Calculated properties

Formula, Space group, Case, Method, Result
RbLi2As, Fm-3m, -, AM05, minimum optical phonon frequency ω_min at the Γ point (imaginary modes negative) 93.77 1/cm; one-third of the trace of the high-frequency dielectric tensor 8.070; mean long-wavelength refractive index 2.841; n_e − n_o 0.000
Sn₃Rh₃Zr₃Li₂Na, Imm2, pressurized to 6 GPa, HSE06, minimum optical phonon frequency ω_min at the Γ point (imaginary modes negative) 108.5 1/cm